DFT results

clean α-Al2O3(0001) slab, surface Al atom (bonded to 3 O, and to S of the adsorbate; 0.5 Å above the adsorbate-free surface's top heavy atom) beside intact adsorbed COS, coverage 0.73 per nm² by PBEsol ΔSCF on r²SCAN+rVV10 geometries (remark: its lab check passed, but had no case like this; its calibration, in a metal, may not carry over) => core-level Al 2p3/2 binding energy (from the vacuum level of the adsorbate-free surface, calibrated to one measured line) 79.03 eV
bare Al(111), surface Al atom (bonded to 6 Al, and to N of the adsorbate; 0.6 Å above the adsorbate-free surface's top heavy atom; one of 2 alike) beside intact adsorbed Ti(NMe2)4, coverage 0.91 per nm² by r²SCAN ΔSCF on r²SCAN+rVV10 geometries (remark: its lab check passed, but had no case like this; partly dissociated, with a bond stretched by over 18%) => core-level Al 2p3/2 binding energy (from the Fermi level, calibrated to one measured line) 72.92 eV, core-level Al 2p3/2 binding-energy shift (relative to the substrate's own line) 0.27 eV, initial-state part of the Al 2p3/2 shift (relative to the substrate's own line) 0.21 eV, final-state (screening) part of the Al 2p3/2 shift (relative to the substrate's own line) 0.06 eV
hydroxylated monoclinic HfO2(-111) surface (2.3 terminal OH/nm², 2.3 bridging OH/nm²), Al atom (in C3H8AlO2; bonded to 2 O, and to 2 O of the surface) of the adsorbed product of the step O-AlMe(OiPr)* + H2O → O-Al(OH)(OiPr)* + CH4 (earlier: AlMe2(OiPr) monomer binds at O-H and loses Me as CH4), coverage 0.76 per nm² by r²SCAN ΔSCF on r²SCAN+rVV10 geometries (remark: its lab check passed, but had no case like this; its calibration, in a metal, may not carry over; the product may have lower forms) => core-level Al 2p3/2 binding energy (from the vacuum level of the adsorbate-free surface, calibrated to one measured line) 78.97 eV
bare AlN(10-10), surface Al atom (bonded to 3 N, and to B of the adsorbate; level with the adsorbate-free surface's top heavy atom) beside reacted B2H6 (rearranged), coverage 1.08 per nm² by PBEsol ΔSCF on r²SCAN+rVV10 geometries (remark: its lab check passed, but had no case like this; its calibration, in a metal, may not carry over; other products may be lower) => core-level Al 2p3/2 binding energy (from the vacuum level of the adsorbate-free surface, calibrated to one measured line) 78.79 eV